Simulation summary

BaPtSi3 [I4mm], neutral Pt vacancy, 25-atom cell by r²SCAN → mean outward displacement of first-shell atoms from the defect site 0.225 Å, largest atomic shift in the host crystal 0.383 Å
Ga₅N₂P₃(1 0 0) surface [Imm2], 5.4 Å film by LDA → calculated E_g (direct) 0.933 eV
Ni11AsSi4 [Amm2], close pair by LDA (remark: doubtful: it includes the strain energy of another functional's geometry) → binding energy E_b of the defect pair (negative for attraction) 0.233 eV
Co5Pt4, (110) film, about 11 Å thick ({100} on the underlying cubic axes), with Fe for the outermost Co by r²SCAN → total magnetic moment per atom 1.4 μB per atom